DFT results

According to DD-r2SCAN, a Cu-for-Ga substitution in zinc-blende gallium arsenide (μ_tot(q = -1) = 1 μB, μ_tot(q = -2) = 0 μB) (remark: such values missed their lab check) has a photoluminescence linewidth at 0 K for recombination of a conduction-band electron with the defect in charge state -1 of 0.10 eV and an emission FWHM at 0 K for hole capture in charge state -2 of 0.09 eV. According to HISS, a pair made of an Al-for-Si substitution and a Si-on-N antisite in beta-silicon nitride (N site surrounded by 3 Si atoms averaging 1.73 Å away, m_tot(q = +3) = 1 μB, m_tot(q = +2) = 0 μB, q = +2 not in its ground-state configuration) (remark: one charge is never the lowest (negative U); such values missed their lab check) has a photoluminescence linewidth at 0 K for recombination of a conduction-band electron with the defect in charge state +3 of 0.70 eV. According to DD-r2SCAN, a Na-for-Ca substitution in calcium fluoride (CaF2) (Fm-3m) (μ_tot(q = 0) = 1 μB, μ_tot(q = -1) = 0 μB) (remark: such values missed their lab check) has a photoluminescence linewidth at 0 K for recombination of a conduction-band electron with the defect in charge state 0 of 1.05 eV. According to DD-r2SCAN, a pair made of a C-for-O substitution and an interstitial H atom in corundum (alumina) (spin magnetic moments of 1 and 0 μB in charge states +2 and +1, respectively, metastable in charge state +2) (remark: one charge is never the lowest (negative U); such values missed their lab check) has a photoluminescence linewidth at 0 K for recombination of a conduction-band electron with the defect in charge state +2 of 0.92 eV and an emission FWHM at 0 K for hole capture in charge state +1 of 0.78 eV. At the DD-r2SCAN level, a pair made of Sn at a substitutional site and an interstitial H atom in cubic diamond (carbon) (μ_tot(q = 0) = 1 μB, μ_tot(q = -1) = 0 μB) (remark: the pair isn't bound at some charges; such values missed their lab check) shows a photoluminescence linewidth at 0 K for recombination of a conduction-band electron with the defect in charge state 0 of 0.34 eV and an emission FWHM at 0 K for hole capture in charge state -1 of 0.30 eV. According to HSE06, Si on Hf's site next to W on Hf's site in monoclinic HfO2 (P21/c) (net spin 0 μB at charge +2 and 1 μB at charge +1) (remark: the host also self-traps holes; such values missed their lab check) has an emission FWHM at 0 K for hole capture in charge state +1 of 0.53 eV. At the r2SCAN level, Cu on In's site in zinc-blende InP (F-43m) (net spin 2 μB at charge 0 and 1 μB at charge -1) (remark: such values missed their lab check) shows a photoluminescence linewidth at 0 K for recombination of a conduction-band electron with the defect in charge state 0 of 0.10 eV and an emission FWHM at 0 K for hole capture in charge state -1 of 0.09 eV. At the DD-r2SCAN level, a Bi-for-Zr substitution in m-zirconia (μ_tot(q = +1) = 0 μB, μ_tot(q = 0) = 1 μB) (remark: one charge is never the lowest (negative U); such values missed their lab check) shows a photoluminescence linewidth at 0 K for recombination of a conduction-band electron with the defect in charge state +1 of 0.66 eV.